Relaxed structures from a DFT study of AlF2I adsorbed on Al-terminated D023-ZrAl3(110)

They can include metastable forms and reference structures, such as a clean host or a free molecule. Learned potentials proposed many of the starting structures, and made any amorphous part.

A slab (Al67F2IZr18), relaxed in rev-vdW-DF2 with the first 48 atoms held:
88
Lattice="12.1265 0 0 -0.2084 12.1247 0 0 0 25" pbc="T T F"
Al 6.063 0 6
Al 0.993 1.01 6
Al 8.05 2.021 6
Al 2.979 3.031 6
Al 10.036 4.042 6
Al 4.966 5.052 6
Al -0.104 6.062 6
Al 6.952 7.073 6
Al 1.882 8.083 6
Al 8.938 9.094 6
Al 3.869 10.104 6
Al 10.925 11.114 6
Al 3.529 0.505 7.417
Zr 10.662 1.439 7.417
Zr 5.437 2.602 7.417
Al 0.444 3.537 7.417
Al 7.502 4.546 7.417
Zr 2.508 5.481 7.417
Zr 9.41 6.644 7.417
Al 4.416 7.579 7.417
Al 11.474 8.588 7.417
Zr 6.481 9.523 7.417
Zr 1.256 10.685 7.417
Al 8.389 11.62 7.417
Al 6.063 0 8.834
Al 0.993 1.01 8.834
Al 8.05 2.021 8.834
Al 2.979 3.031 8.834
Al 10.036 4.042 8.834
Al 4.966 5.052 8.834
Al -0.104 6.062 8.834
Al 6.952 7.073 8.834
Al 1.882 8.083 8.834
Al 8.938 9.094 8.834
Al 3.869 10.104 8.834
Al 10.925 11.114 8.834
Zr 3.451 0.581 10.25
Al 10.584 1.516 10.25
Al 5.515 2.525 10.25
Zr 0.522 3.46 10.25
Zr 7.423 4.623 10.25
Al 2.43 5.558 10.25
Al 9.488 6.567 10.25
Zr 4.495 7.502 10.25
Zr 11.396 8.665 10.25
Al 6.403 9.599 10.25
Al 1.334 10.608 10.25
Zr 8.467 11.543 10.25
Al 6.062 0 11.579
Al 8.053 2.023 11.583
Al 10.033 4.038 11.583
Al -0.105 6.061 11.574
Al 1.887 8.08 11.599
Al 3.872 10.098 11.609
Al 1.008 1.023 11.71
Al 2.969 3.02 11.715
Al 4.977 5.072 11.723
Al 6.931 7.063 11.725
Al 8.944 9.103 11.714
Al 10.909 11.097 11.714
Zr 5.452 2.608 13.044
Zr 2.491 5.481 13.049
Zr 9.406 6.628 13.045
Zr 1.271 10.667 13.037
Zr 10.676 1.424 13.063
Zr 6.474 9.543 13.061
Al 3.493 0.564 13.34
Al 0.512 3.463 13.407
Al 7.43 4.617 13.432
Al 4.42 7.579 13.435
Al 11.409 8.63 13.365
Al 8.469 11.55 13.437
Al 6.104 0.029 14.222
Al 8.062 2.025 14.236
Al 10.031 4.025 14.235
Al 11.995 6.011 14.213
Al 1.809 7.982 14.332
Al 3.932 10.197 14.364
Al 1.004 1.007 14.536
Al 2.979 3.009 14.535
Al 4.959 5.085 14.541
Al 6.919 7.076 14.543
Al 8.952 9.086 14.533
Al 10.948 11.121 14.601
Al 1.534 10.31 15.808
F 1.588 8.499 16.141
F 3.322 10.444 16.183
I 0.019 11.197 17.704

A slab (Al67F2IZr18), relaxed in rev-vdW-DF2 with the first 48 atoms held:
88
Lattice="12.1265 0 0 -0.2084 12.1247 0 0 0 25" pbc="T T F"
Al 6.063 0 6
Al 0.993 1.01 6
Al 8.05 2.021 6
Al 2.979 3.031 6
Al 10.036 4.042 6
Al 4.966 5.052 6
Al -0.104 6.062 6
Al 6.952 7.073 6
Al 1.882 8.083 6
Al 8.938 9.094 6
Al 3.869 10.104 6
Al 10.925 11.114 6
Al 3.529 0.505 7.417
Zr 10.662 1.439 7.417
Zr 5.437 2.602 7.417
Al 0.444 3.537 7.417
Al 7.502 4.546 7.417
Zr 2.508 5.481 7.417
Zr 9.41 6.644 7.417
Al 4.416 7.579 7.417
Al 11.474 8.588 7.417
Zr 6.481 9.523 7.417
Zr 1.256 10.685 7.417
Al 8.389 11.62 7.417
Al 6.063 0 8.834
Al 0.993 1.01 8.834
Al 8.05 2.021 8.834
Al 2.979 3.031 8.834
Al 10.036 4.042 8.834
Al 4.966 5.052 8.834
Al -0.104 6.062 8.834
Al 6.952 7.073 8.834
Al 1.882 8.083 8.834
Al 8.938 9.094 8.834
Al 3.869 10.104 8.834
Al 10.925 11.114 8.834
Zr 3.451 0.581 10.25
Al 10.584 1.516 10.25
Al 5.515 2.525 10.25
Zr 0.522 3.46 10.25
Zr 7.423 4.623 10.25
Al 2.43 5.558 10.25
Al 9.488 6.567 10.25
Zr 4.495 7.502 10.25
Zr 11.396 8.665 10.25
Al 6.403 9.599 10.25
Al 1.334 10.608 10.25
Zr 8.467 11.543 10.25
Al 8.045 2.027 11.566
Al 10.034 4.04 11.62
Al 12.019 6.065 11.576
Al 1.884 8.09 11.584
Al 3.864 10.102 11.586
Al 5.859 12.122 11.585
Al 1.009 1.027 11.719
Al 2.979 3.029 11.703
Al 4.987 5.067 11.723
Al 6.943 7.05 11.726
Al 8.948 9.097 11.713
Al 10.917 11.096 11.706
Zr 10.636 1.439 13.029
Zr 2.507 5.502 13.038
Zr 6.462 9.518 13.04
Zr 5.452 2.588 13.053
Zr 9.429 6.628 13.062
Zr 1.249 10.699 13.078
Al 0.502 3.481 13.34
Al 8.438 11.531 13.349
Al 4.484 7.513 13.422
Al 11.413 8.649 13.409
Al 3.448 0.587 13.482
Al 7.483 4.571 13.451
Al 8.034 1.954 14.216
Al -0.083 6.092 14.219
Al 1.887 8.098 14.237
Al 3.864 10.106 14.241
Al 5.85 12.107 14.237
Al 10.093 4.088 14.378
Al 2.98 3.066 14.496
Al 4.988 5.06 14.54
Al 6.95 7.05 14.544
Al 8.936 9.1 14.524
Al 10.904 11.102 14.507
Al 0.972 1.027 14.653
Al 10.65 1.719 15.85
F 10.433 3.514 16.171
F 0.274 1.514 16.378
I 9.207 0.584 17.621

A slab (Al67F2IZr18), relaxed in rev-vdW-DF2 with the first 48 atoms held:
88
Lattice="12.1265 0 0 -0.2084 12.1247 0 0 0 25" pbc="T T F"
Al 6.063 0 6
Al 0.993 1.01 6
Al 8.05 2.021 6
Al 2.979 3.031 6
Al 10.036 4.042 6
Al 4.966 5.052 6
Al -0.104 6.062 6
Al 6.952 7.073 6
Al 1.882 8.083 6
Al 8.938 9.094 6
Al 3.869 10.104 6
Al 10.925 11.114 6
Al 3.529 0.505 7.417
Zr 10.662 1.439 7.417
Zr 5.437 2.602 7.417
Al 0.444 3.537 7.417
Al 7.502 4.546 7.417
Zr 2.508 5.481 7.417
Zr 9.41 6.644 7.417
Al 4.416 7.579 7.417
Al 11.474 8.588 7.417
Zr 6.481 9.523 7.417
Zr 1.256 10.685 7.417
Al 8.389 11.62 7.417
Al 6.063 0 8.834
Al 0.993 1.01 8.834
Al 8.05 2.021 8.834
Al 2.979 3.031 8.834
Al 10.036 4.042 8.834
Al 4.966 5.052 8.834
Al -0.104 6.062 8.834
Al 6.952 7.073 8.834
Al 1.882 8.083 8.834
Al 8.938 9.094 8.834
Al 3.869 10.104 8.834
Al 10.925 11.114 8.834
Zr 3.451 0.581 10.25
Al 10.584 1.516 10.25
Al 5.515 2.525 10.25
Zr 0.522 3.46 10.25
Zr 7.423 4.623 10.25
Al 2.43 5.558 10.25
Al 9.488 6.567 10.25
Zr 4.495 7.502 10.25
Zr 11.396 8.665 10.25
Al 6.403 9.599 10.25
Al 1.334 10.608 10.25
Zr 8.467 11.543 10.25
Al 8.053 2.019 11.576
Al 10.038 4.043 11.62
Al -0.1 6.056 11.567
Al 1.879 8.085 11.585
Al 3.873 10.107 11.586
Al 5.854 12.118 11.584
Al 1.002 1.032 11.726
Al 2.958 3.016 11.723
Al 4.967 5.055 11.703
Al 6.936 7.055 11.72
Al 8.946 9.111 11.706
Al 10.915 11.11 11.713
Zr 5.438 2.581 13.038
Zr 9.437 6.643 13.029
Zr 1.274 10.689 13.041
Zr 10.643 1.454 13.061
Zr 2.494 5.495 13.053
Zr 6.487 9.508 13.077
Al 7.443 4.603 13.339
Al 11.426 8.676 13.348
Al 3.461 0.57 13.422
Al 8.45 11.559 13.408
Al 0.463 3.512 13.45
Al 4.497 7.495 13.484
Al 8.027 1.99 14.218
Al -0.089 6.129 14.22
Al 1.887 8.101 14.237
Al 3.872 10.101 14.241
Al 5.85 12.109 14.237
Al 9.978 3.992 14.378
Al 0.995 1.033 14.545
Al 2.957 3.022 14.541
Al 4.965 5.018 14.499
Al 8.958 9.107 14.505
Al 10.927 11.107 14.525
Al 6.975 7.056 14.657
Al 9.427 6.359 15.848
F 9.637 4.562 16.169
F 7.681 6.577 16.383
I 10.91 7.458 17.611

A slab (Al67F2IZr18), relaxed in rev-vdW-DF2 with the first 48 atoms held:
88
Lattice="12.1265 0 0 -0.2084 12.1247 0 0 0 25" pbc="T T F"
Al 6.063 0 6
Al 0.993 1.01 6
Al 8.05 2.021 6
Al 2.979 3.031 6
Al 10.036 4.042 6
Al 4.966 5.052 6
Al -0.104 6.062 6
Al 6.952 7.073 6
Al 1.882 8.083 6
Al 8.938 9.094 6
Al 3.869 10.104 6
Al 10.925 11.114 6
Al 3.529 0.505 7.417
Zr 10.662 1.439 7.417
Zr 5.437 2.602 7.417
Al 0.444 3.537 7.417
Al 7.502 4.546 7.417
Zr 2.508 5.481 7.417
Zr 9.41 6.644 7.417
Al 4.416 7.579 7.417
Al 11.474 8.588 7.417
Zr 6.481 9.523 7.417
Zr 1.256 10.685 7.417
Al 8.389 11.62 7.417
Al 6.063 0 8.834
Al 0.993 1.01 8.834
Al 8.05 2.021 8.834
Al 2.979 3.031 8.834
Al 10.036 4.042 8.834
Al 4.966 5.052 8.834
Al -0.104 6.062 8.834
Al 6.952 7.073 8.834
Al 1.882 8.083 8.834
Al 8.938 9.094 8.834
Al 3.869 10.104 8.834
Al 10.925 11.114 8.834
Zr 3.451 0.581 10.25
Al 10.584 1.516 10.25
Al 5.515 2.525 10.25
Zr 0.522 3.46 10.25
Zr 7.423 4.623 10.25
Al 2.43 5.558 10.25
Al 9.488 6.567 10.25
Zr 4.495 7.502 10.25
Zr 11.396 8.665 10.25
Al 6.403 9.599 10.25
Al 1.334 10.608 10.25
Zr 8.467 11.543 10.25
Al 6.063 0.001 11.576
Al 8.052 2.023 11.583
Al 10.033 4.038 11.583
Al -0.105 6.062 11.576
Al 1.887 8.08 11.605
Al 3.872 10.099 11.605
Al 1.01 1.024 11.714
Al 2.969 3.022 11.716
Al 4.976 5.072 11.723
Al 6.932 7.062 11.723
Al 8.948 9.105 11.716
Al 10.911 11.098 11.714
Zr 5.451 2.607 13.045
Zr 9.405 6.629 13.045
Zr 1.274 10.668 13.04
Zr 10.676 1.426 13.062
Zr 2.489 5.484 13.054
Zr 6.479 9.542 13.054
Al 3.491 0.565 13.353
Al 0.513 3.462 13.418
Al 7.429 4.617 13.434
Al 4.418 7.578 13.432
Al 11.413 8.625 13.353
Al 8.466 11.553 13.418
Al 6.11 0.029 14.217
Al 8.064 2.027 14.236
Al 10.031 4.028 14.236
Al 11.995 6.016 14.217
Al 1.8 7.999 14.349
Al 3.952 10.188 14.349
Al 2.981 3.012 14.537
Al 4.959 5.086 14.541
Al 6.919 7.079 14.541
Al 8.958 9.093 14.537
Al 0.996 0.999 14.562
Al 10.936 11.112 14.562
Al 1.588 10.361 15.83
F 1.57 8.548 16.156
F 3.401 10.409 16.156
I 0.422 11.51 17.804

A slab (Al67F2IZr18), relaxed in rev-vdW-DF2 with the first 48 atoms held:
88
Lattice="12.1265 0 0 -0.2084 12.1247 0 0 0 25" pbc="T T F"
Al 6.063 0 6
Al 0.993 1.01 6
Al 8.05 2.021 6
Al 2.979 3.031 6
Al 10.036 4.042 6
Al 4.966 5.052 6
Al -0.104 6.062 6
Al 6.952 7.073 6
Al 1.882 8.083 6
Al 8.938 9.094 6
Al 3.869 10.104 6
Al 10.925 11.114 6
Al 3.529 0.505 7.417
Zr 10.662 1.439 7.417
Zr 5.437 2.602 7.417
Al 0.444 3.537 7.417
Al 7.502 4.546 7.417
Zr 2.508 5.481 7.417
Zr 9.41 6.644 7.417
Al 4.416 7.579 7.417
Al 11.474 8.588 7.417
Zr 6.481 9.523 7.417
Zr 1.256 10.685 7.417
Al 8.389 11.62 7.417
Al 6.063 0 8.834
Al 0.993 1.01 8.834
Al 8.05 2.021 8.834
Al 2.979 3.031 8.834
Al 10.036 4.042 8.834
Al 4.966 5.052 8.834
Al -0.104 6.062 8.834
Al 6.952 7.073 8.834
Al 1.882 8.083 8.834
Al 8.938 9.094 8.834
Al 3.869 10.104 8.834
Al 10.925 11.114 8.834
Zr 3.451 0.581 10.25
Al 10.584 1.516 10.25
Al 5.515 2.525 10.25
Zr 0.522 3.46 10.25
Zr 7.423 4.623 10.25
Al 2.43 5.558 10.25
Al 9.488 6.567 10.25
Zr 4.495 7.502 10.25
Zr 11.396 8.665 10.25
Al 6.403 9.599 10.25
Al 1.334 10.608 10.25
Zr 8.467 11.543 10.25
Al 6.059 0.003 11.601
Al 8.05 2.021 11.575
Al 10.038 4.045 11.583
Al 12.019 6.059 11.583
Al 1.883 8.082 11.578
Al 3.865 10.108 11.607
Al 1.014 1.021 11.724
Al 2.969 3.011 11.723
Al 4.977 5.062 11.715
Al 6.937 7.059 11.712
Al 8.953 9.111 11.715
Al 10.917 11.104 11.715
Zr 10.666 1.454 13.045
Zr 2.494 5.476 13.044
Zr 6.465 9.54 13.038
Zr 5.455 2.602 13.052
Zr 9.397 6.658 13.062
Zr 1.26 10.666 13.058
Al 4.453 7.519 13.346
Al 3.526 0.506 13.434
Al 0.515 3.467 13.432
Al 7.434 4.621 13.412
Al 11.396 8.657 13.428
Al 8.452 11.58 13.361
Al 8.077 2.07 14.215
Al 10.041 4.057 14.235
Al 12.01 6.058 14.236
Al 1.84 8.055 14.22
Al 6.139 0.095 14.338
Al 3.797 10.016 14.357
Al 1.026 1.006 14.543
Al 2.986 2.999 14.541
Al 4.965 5.073 14.536
Al 6.946 7.079 14.548
Al 10.908 11.118 14.537
Al 8.92 9.091 14.582
Al 6.179 9.879 15.82
F 6.156 11.693 16.145
F 4.379 9.783 16.169
I 7.53 8.879 17.765
